Simulation summary

Task: estimate the r2SCAN+rVV10//rev-vdW-DF2 result for Co<sub>3</sub>B (space group #62) (remark: not checked against measurements).
Answer: formation enthalpy at 298 K including harmonic vibrational contributions -0.144 eV per atom

Q: What does RPBE//rev-vdW-DF2 give for Ti<sub>7</sub>Cl<sub>16</sub> (space group #58) (remark: not checked against measurements; open d shells are described poorly without a U)?
A: The harmonic-phonon reaction enthalpy for formation from solid Ti and Cl<sub>2</sub> gas (298 K, 1 bar) is -1.424 eV per atom.

Q: What does RPBE//rev-vdW-DF2 give for rock-salt HfC (space group Fm-3m) (remark: not checked against measurements)?
A: The formation enthalpy at 298 K including harmonic vibrational contributions is -0.923 eV per atom.

Task: estimate the rev-vdW-DF2 result for cubic TaC (remark: not checked against measurements).
Answer: formation enthalpy at 298 K including harmonic vibrational contributions -0.692 eV per atom

Task: estimate the r2SCAN+rVV10//rev-vdW-DF2 result for β-Mo<sub>2</sub>N (remark: not checked against measurements; has imaginary modes).
Answer: harmonic-phonon reaction enthalpy for formation from solid Mo and N<sub>2</sub> gas (298 K, 1 bar) -0.372 eV per atom

Task: estimate the RPBE//rev-vdW-DF2 result for Zn<sub>11</sub>Ni<sub>2</sub> (space group #217) (remark: not checked against measurements).
Answer: formation enthalpy at 298 K including harmonic vibrational contributions -0.139 eV per atom

Task: estimate the rev-vdW-DF2 result for Zr<sub>3</sub>O (space group #167) (remark: not checked against measurements).
Answer: harmonic-phonon reaction enthalpy for formation from solid Zr and O<sub>2</sub> gas (298 K, 1 bar) -1.487 eV per atom

Q: What does RPBE//rev-vdW-DF2 give for MoSi2-type ZnTi<sub>2</sub> (remark: not checked against measurements)?
A: The formation enthalpy at 298 K including harmonic vibrational contributions is -0.154 eV per atom.

Task: estimate the optB88-vdW//rev-vdW-DF2 result for PtI<sub>3</sub> (space group #15) (remark: not checked against measurements).
Answer: harmonic-phonon reaction enthalpy for formation from solid Pt and I2 gas (298 K, 1 bar) -0.477 eV per atom

Q: What does r2SCAN+rVV10//rev-vdW-DF2 give for RuI<sub>3</sub> (space group #59) (remark: not checked against measurements)?
A: The harmonic-phonon reaction enthalpy for formation from solid Ru and I2 gas (298 K, 1 bar) is -0.427 eV per atom.

Task: estimate the RPBE//rev-vdW-DF2 result for NbI<sub>4</sub> (space group #36) (remark: not checked against measurements).
Answer: harmonic-phonon reaction enthalpy for formation from solid Nb and I2 gas (298 K, 1 bar) -0.431 eV per atom

Q: What does RPBE//rev-vdW-DF2 give for PtI4 (space group Pbca) (remark: not checked against measurements)?
A: The harmonic-phonon reaction enthalpy for formation from solid Pt and I2 gas (298 K, 1 bar) is -0.091 eV per atom.

Q: What does rev-vdW-DF2 give for CoF<sub>3</sub> (space group #167) (remark: not checked against measurements; open d shells are described poorly without a U)?
A: The harmonic-phonon reaction enthalpy for formation from solid Co and F<sub>2</sub> gas (298 K, 1 bar) is -1.823 eV per atom.

Q: What does optB88-vdW//rev-vdW-DF2 give for Zr<sub>3</sub>P (space group #86) (remark: not checked against measurements)?
A: The enthalpy of formation at 298 K from solid Zr and black phosphorus (harmonic approximation) is -0.879 eV per atom.

Task: estimate the rev-vdW-DF2 result for MoO<sub>2</sub>Br<sub>2</sub> (space group #9) (remark: not checked against measurements; has imaginary modes).
Answer: harmonic enthalpy of formation at 298 K from solid Mo, O<sub>2</sub> gas at 1 bar and Br<sub>2</sub> gas at 1 bar -1.470 eV per atom

Q: What does RPBE//rev-vdW-DF2 give for cubic Ti<sub>2</sub>C (remark: not checked against measurements)?
A: The formation enthalpy at 298 K including harmonic vibrational contributions is -0.666 eV per atom.

Task: estimate the rev-vdW-DF2 result for C14 Zn<sub>2</sub>Ti (remark: not checked against measurements).
Answer: formation enthalpy at 298 K including harmonic vibrational contributions -0.194 eV per atom

Task: estimate the optB88-vdW//rev-vdW-DF2 result for RhI<sub>3</sub> (space group #12) (remark: not checked against measurements).
Answer: harmonic-phonon reaction enthalpy for formation from solid Rh and I2 gas (298 K, 1 bar) -0.608 eV per atom

Task: estimate the RPBE//rev-vdW-DF2 result for PdAl (space group P213) (remark: counts from a falsely ferromagnetic state of an element).
Answer: formation enthalpy at 298 K including harmonic vibrational contributions -0.883 eV per atom

Task: estimate the r2SCAN+rVV10//rev-vdW-DF2 result for NiO (space group #166) (remark: not checked against measurements; open d shells are described poorly without a U).
Answer: harmonic-phonon reaction enthalpy for formation from solid Ni and O<sub>2</sub> gas (298 K, 1 bar) -1.253 eV per atom

Task: estimate the optB88-vdW//rev-vdW-DF2 result for rutile ZnF2 (space group P42/mnm) (remark: not checked against measurements).
Answer: harmonic-phonon reaction enthalpy for formation from solid Zn and F<sub>2</sub> gas (298 K, 1 bar) -2.466 eV per atom

Q: What does r2SCAN+rVV10//rev-vdW-DF2 give for Cu3Al (space group Pmmn)?
A: The formation enthalpy at 298 K including harmonic vibrational contributions is -0.202 eV per atom.

Q: What does optB88-vdW//rev-vdW-DF2 give for γ2-Zn<sub>13</sub>Co (remark: not checked against measurements)?
A: The formation enthalpy at 298 K including harmonic vibrational contributions is -0.048 eV per atom.

Q: What does RPBE//rev-vdW-DF2 give for Al<sub>3</sub>Hf<sub>4</sub> (space group #191)?
A: The formation enthalpy at 298 K including harmonic vibrational contributions is -0.385 eV per atom.

Q: What does optB88-vdW//rev-vdW-DF2 give for Pt3Al (space group P4/mbm)?
A: The formation enthalpy at 298 K including harmonic vibrational contributions is -0.702 eV per atom.

Task: estimate the optB88-vdW//rev-vdW-DF2 result for Al<sub>4</sub>Mo (space group #8).
Answer: formation enthalpy at 298 K including harmonic vibrational contributions -0.261 eV per atom

Task: estimate the RPBE//rev-vdW-DF2 result for Ti<sub>4</sub>P<sub>3</sub> (space group #220) (remark: not checked against measurements).
Answer: enthalpy of formation at 298 K from solid Ti and black phosphorus (harmonic approximation) -1.139 eV per atom

Q: What does optB88-vdW//rev-vdW-DF2 give for CuAl2-type Mo<sub>2</sub>B (remark: not checked against measurements)?
A: The formation enthalpy at 298 K including harmonic vibrational contributions is -0.293 eV per atom.

Task: estimate the r2SCAN+rVV10//rev-vdW-DF2 result for MoAl3 (space group C2/m).
Answer: formation enthalpy at 298 K including harmonic vibrational contributions -0.346 eV per atom

Task: estimate the rev-vdW-DF2 result for fluorite-type Al<sub>2</sub>Pt.
Answer: formation enthalpy at 298 K including harmonic vibrational contributions -0.897 eV per atom

Q: What does r2SCAN+rVV10//rev-vdW-DF2 give for CrB-type TaB (remark: not checked against measurements)?
A: The formation enthalpy at 298 K including harmonic vibrational contributions is -0.908 eV per atom.

Q: What does rev-vdW-DF2 give for AlB2-type ScB2 (space group P6/mmm) (remark: not checked against measurements)?
A: The formation enthalpy at 298 K including harmonic vibrational contributions is -0.897 eV per atom.